Computed values

- Ca-terminated CaSnO3(010)–Cu(111) interface: r²SCAN+rVV10 (remark: this method failed a lab check: a work of adhesion's change between two substrates) interfacial work of separation 0.900 J m-2, work of adhesion (lesser of the work of separation and twice the metal surface energy) 0.897 J m-2, wetting angle 121 °
- I4/mmm Sr3Ti2O7(001) on P-4m2 Si3Ge(110) [diamond structure (100)]: r²SCAN+rVV10 with HSE06 band edges ΔEv (film relative to the substrate) -3.37 eV, ΔEc (film relative to the substrate) -0.743 eV
- InGaP (50% In)/InAlP (62.5% In) heterojunction, (001) orientation, at the in-plane lattice constant of GaAs: HSE06 with spin–orbit coupling ΔEc (second layer relative to the first layer) 0.114 eV, ΔEv (first layer relative to the second layer) 0.131 eV, calculated Eg(first layer) 1.94 eV, calculated Eg(second layer) 2.19 eV
- ZnSe/ZnS0.125Se0.75Te0.125 heterojunction, (001) orientation, at the in-plane lattice constant of ZnSe: HSE06 with spin–orbit coupling ΔEc (second layer relative to the first layer) 0.00270 eV, ΔEv (first layer relative to the second layer) -0.218 eV, calculated Eg(first layer) 2.32 eV, calculated Eg(second layer) 2.11 eV
- Ta2C(01-11) deposited on BeTe(110): r²SCAN+rVV10 (remark: this method failed a lab check: work of separation) interfacial work of separation 1.66 J m-2
- Pm-3m LaZn(111) on Pnma GeSe(100): r²SCAN+rVV10 smallest cross-interface atomic separation 2.59 Å, interface dipole Δ -0.432 eV
- Cmcm Sr2Ta2O7(010) on Fd-3m Ge(110): r²SCAN+rVV10 interfacial work of separation 0.680 J m-2, smallest cross-interface atomic separation 2.10 Å, interface dipole Δ -1.47 eV
- SrSe(100)/GaSb(100) heterostructure: r²SCAN+rVV10 with HSE06 band edges ΔEv (film relative to the substrate) -1.94 eV, ΔEc (film relative to the substrate) 0.384 eV
- CoCr2O4(110)/CaZrO3(001) heterostructure: r²SCAN+rVV10 with HSE06 band edges ΔEv (film relative to the substrate) 1.75 eV, ΔEc (film relative to the substrate) -0.0303 eV
- Cu2CdGeS4(110) deposited on Cu2O(111): r²SCAN+rVV10 interfacial work of separation 1.00 J m-2, smallest cross-interface atomic separation 2.03 Å, interface dipole Δ -0.0480 eV
- film of a-Nb0.6Zr0.4O2.3 on 4H-SiC: r²SCAN with hybrid band edges (remark: a learned potential made the glass) hole barrier height 2.15 eV
- LaAl0.5In0.5O3/Sr0.5Pb0.5TiO3 heterojunction, (001) orientation, at the in-plane lattice constant of LaAl0.5In0.5O3: a dielectric-dependent hybrid with spin–orbit coupling (remark: this method failed a lab check: barrier for electrons) ΔEc (second layer relative to the first layer) -2.60 eV
- La2Hf2O7(110) deposited on RbLaSe2(0001): r²SCAN+rVV10 interfacial work of separation 0.512 J m-2, smallest cross-interface atomic separation 2.72 Å, interface dipole Δ 1.55 eV
- Ag2O(110)/NaBr(110) heterostructure, lattice match 2: r²SCAN+rVV10 with HSE06 band edges ΔEv (film relative to the substrate) 1.84 eV, ΔEc (film relative to the substrate) -2.47 eV
- ferroelectric orthorhombic HfO2(210) deposited on ZnO(11-20), lattice match 2: r²SCAN+rVV10 interfacial work of separation 1.57 J m-2, smallest cross-interface atomic separation 1.96 Å, interface dipole Δ -0.00866 eV
- Ag(111) on ZrS2(0001): r²SCAN+rVV10 with HSE06 band edges (remark: this method failed a lab check: a barrier's change between two metals on one substrate) electron barrier height 0.209 eV, hole barrier height 1.46 eV
- P63/mmc SrCuAs(10-10) on Fm-3m MgO(100): r²SCAN+rVV10 interfacial work of separation 0.630 J m-2, smallest cross-interface atomic separation 2.06 Å, interface dipole Δ 0.819 eV
- BaCu2O2(001)/Sb2S3(100) heterostructure: r²SCAN+rVV10 with HSE06 band edges ΔEv (film relative to the substrate) 0.784 eV, ΔEc (film relative to the substrate) 1.58 eV
- ZrIr3(110) on AlP(110): r²SCAN+rVV10 with HSE06 band edges (remark: this method failed a lab check: a barrier's change between two metals on one substrate) electron barrier height 0.763 eV, hole barrier height 1.50 eV
- yttrium molybdenum silicide Y2Mo3Si4 [#14]: r2SCAN bulk elastic modulus 164 GPa
- P63mc PbI2(0001) [4H polytype] on R-3m RbPrSe2(0001): r²SCAN+rVV10 with HSE06 band edges (remark: 4f levels left out) ΔEv (film relative to the substrate) -2.97 eV, ΔEc (film relative to the substrate) -3.29 eV
- magnesium metaborate [#15]: an estimate of the branch point (r²SCAN) E_CNL − EV 4.34 eV
- WN(10-10) deposited on MnO2(100): r²SCAN+rVV10 (remark: this method failed a lab check: work of separation) interfacial work of separation 2.43 J m-2
- Cu2ZnSiTe4(110)/TlI(010) heterostructure: r²SCAN+rVV10 with HSE06 band edges ΔEv (film relative to the substrate) 1.05 eV, ΔEc (film relative to the substrate) -0.319 eV
- double perovskite BYNO: r2SCAN E_form -3.40 eV atom⁻¹
- tetragonal MoO2(100) on hexagonal ZnS(10-10) [4H polytype]: r²SCAN+rVV10 with HSE06 band edges (remark: this method failed a lab check: a barrier's change between two metals on one substrate) electron barrier height 2.37 eV, hole barrier height 1.07 eV
- Cs(110) deposited on Fe3Al2Si4(010): r²SCAN+rVV10 smallest cross-interface atomic separation 3.48 Å, contact potential difference V_CPD -2.97 eV
- ThNi2(10-11) deposited on WC(10-11): r²SCAN+rVV10 interfacial work of separation 3.90 J m-2, smallest cross-interface atomic separation 1.98 Å, contact potential difference V_CPD -0.772 eV
- Pnma Ca3SiO(100) on F-43m GaAs(110): r²SCAN+rVV10 interfacial work of separation 1.31 J m-2, smallest cross-interface atomic separation 2.23 Å, interface dipole Δ -2.73 eV
- Fm-3m Rh(110) on R-3 TiNb3O6(10-11): r²SCAN+rVV10 (remark: this method failed a lab check: work of separation) interfacial work of separation 1.75 J m-2
- P4/nmm Ba2OTe(001) on P-4m2 AlInP2(001) [zincblende (100)]: r²SCAN+rVV10 interfacial work of separation 0.551 J m-2, smallest cross-interface atomic separation 2.87 Å, interface dipole Δ -1.30 eV
- RuSn/a-Al2O3 gate stack: r²SCAN with HSE06 band edges (remark: a learned potential made the glass; doubtful) hole barrier height 4.00 eV